compound  symmetry  theory  remark  result  observed
Ti4MnFe3  #123  r2SCAN  -  bandwidth of spin-wave excitations 456 meV  -
EuO  #225  r2SCAN+U  -  bandwidth of spin-wave excitations 15 meV; spin-wave stiffness 29 meV Å²; exchange stiffness 2.5 pJ/m  spin-wave stiffness 10.8 meV Å²
CoRu3  #194  r2SCAN  -  bandwidth of spin-wave excitations 97 meV; maximum magnon propagation speed 44 km s⁻¹  -
Ta6FeGa2  #189  r2SCAN  -  bandwidth of spin-wave excitations 382 meV  -
Ti6Fe5Ir  #65  r2SCAN  -  bandwidth of spin-wave excitations 506 meV  -
Sc2Co2Ge  #71  r2SCAN  -  bandwidth of spin-wave excitations 824 meV  -
ScTiFe2  #123  r2SCAN  -  bandwidth of spin-wave excitations 1280 meV; spin-wave stiffness 1400 meV Å²; exchange stiffness 22 pJ/m  -
Sc3FeZn2  P4/mmm  r2SCAN  -  bandwidth of spin-wave excitations 475 meV  -
BaCoN  Pnma  r2SCAN  -  bandwidth of spin-wave excitations 252 meV; maximum magnon propagation speed 44 km s⁻¹  -
Ti3Fe2Rh  #123  r2SCAN  -  bandwidth of spin-wave excitations 489 meV  -
Ti4Mn3Ga  #47  r2SCAN  -  bandwidth of spin-wave excitations 495 meV  -
V2MoCr  #44  r2SCAN  -  bandwidth of spin-wave excitations 672 meV  -
LiV3I8  #166  r2SCAN  -  bandwidth of spin-wave excitations 38 meV; spin-wave stiffness 118 meV Å²; exchange stiffness 0.98 pJ/m  -
VNi6Pt  P-6m2  r2SCAN  -  bandwidth of spin-wave excitations 227 meV; spin-wave stiffness 1160 meV Å²; exchange stiffness 3.3 pJ/m  -
LaCo2Ge2  #139  r2SCAN  With all its spins parallel, the crystal lies 25 meV per spin above this order in r2SCAN, which is far less than in the model. So its spins don't follow the model, and none of these values can be relied on  bandwidth of spin-wave excitations 147 meV; maximum magnon propagation speed 62 km s⁻¹  -
Cu2MnTe2  #216  r2SCAN  -  bandwidth of spin-wave excitations 8.2 meV  -